crystal & space group & case & experiment & theory & remark & result \\
\hline
TiBr$_2$ (titanium dibromide) & #12 & - & - & HSE06+D3 & doubtful: the k-points may have missed a band edge, or a crossing of bands & calculated band gap 0.69 eV \\
cubic titanium trialuminide & - & (111) facet, 11.4 Å film & - & OFR2 & - & density of states within about 0.2 eV of the Fermi level 0.365 states/eV per atom \\
GaPO$_2$S$_2$ & #1 & neutral Cu in an interstitial position, 36-atom cell, from the pure elements & - & LDA & doubtful: it includes the strain energy of another functional's geometry & formation energy 1.90 eV \\
HPbOI & #12 & neutral H monovacancy, 32-atom cell, from the pure elements & - & rVV10 & - & formation energy 2.33 eV \\
NaSO$_2$ & #13 & (001) facet, 5.8 Å film & - & HLE17 & - & calculated smallest direct gap 2.864 eV \\
Zn$_3$SbI$_3$ & #6 & neutral I monovacancy (site 3 of 3), 28-atom cell, from the pure elements & - & LDA & doubtful: it includes the strain energy of another functional's geometry & formation energy 3.85 eV \\
Zr$_5$AlPb$_2$ & #140 & (101) facet, 7.4 Å film & - & PBEsol & - & density of states within about 0.2 eV of the Fermi level 1.157 states/eV per atom \\
SrRhGa3 & I4mm & neutral Ga vacancy (5-fold site), 25-atom cell, from the pure elements & - & r2SCAN+D3(BJ)-ATM & - & formation energy 1.69 eV \\
Fe2PtPd & P4/mmm & (110) surface, 9.5 Å film & - & PET-OMat-S (machine-learned potential) & - & surface energy 2.02 J/m² \\
BiNbO$_4$ (bismuth niobate) & #15 & - & BiNbO4 (phase not stated): band gap = 2.6 eV & PBEsol & - & calculated widest gap near the Fermi level 2.521 eV; calculated gap between filled and empty levels 2.521 eV \\
RaB$_2$SnO$_6$ & #148 & neutral B interstitial, 40-atom cell & - & optB88-vdW & - & net spin moment of the cell 1 μB; largest spin moment on one atom 0.386 μB \\
ScPtZn & Cmcm & - & - & MS-PBEl & - & density of states within about 0.4 eV of the Fermi level 0.467 states/eV per atom \\
CaSc$_2$Pt$_3$ & #123 & Y on the Ca site, 1 in 4 & - & r2SCAN+SOC & - & density of states within about 0.4 eV of the Fermi level 0.498 states/eV per atom \\
Zr$_2$Sn$_3$S$_3$Se$_7$ & #8 & - & - & r2SCAN+D3(BJ) & - & lattice constant a 23.59 Å; lattice constant b 3.757 Å; lattice constant c 8.884 Å \\
ordered Ga$_{0.25}$Al$_{0.75}$As$_{0.75}$Sb$_{0.25}$ & #25 & neutral As-on-Ga antisite, 32-atom cell, from the pure elements & - & HSE06 & doubtful: it includes the strain energy of another functional's geometry & formation energy 2.33 eV \\
CuGaOS & P21/c & (001) surface, 14.7 Å film & - & HSEsol & - & calculated smallest direct gap 1.789 eV \\
In2CrAlO6 & R3 & - & - & HSE06 & - & calculated widest gap near the Fermi level 3.504 eV; calculated gap between filled and empty levels 3.504 eV; largest spin moment on one atom 2.604 μB \\
Li$_2$ZnSi & #194 & - & - & rVV10 & - & density of states within about 0.2 eV of the Fermi level 0.087 states/eV per atom \\
Sc$_2$Rh$_6$B & #225 & (111) facet, 18.3 Å film & - & r2SCAN & - & surface energy 2.28 J/m² \\
In4PAs3 & Pmn21 & (100) surface, 4.3 Å film & - & HISS & - & electron affinity 3.40 eV \\
SnS (tin monosulfide) & #129 & (001) facet, 17.2 Å film & bulk SnS (orthorhombic, Pnma): band gap = 1.08 eV (single crystal, 300 K, indirect, optical absorption) & HSE06 & - & calculated band gap 1.22 eV \\
Mg3Y3RhPd2 & P-62m & (10-10) surface, 12.6 Å film & - & PBEsol & - & density of states within about 0.2 eV of the Fermi level 0.717 states/eV per atom \\
Sr3As2 & P-3m1 & - & - & TASK & - & mean electron effective mass 0.43 electron masses \\
Pd$_3$Cu$_7$ & #12 & - & - & HSE06 & - & calculated band gap 0.00 eV \\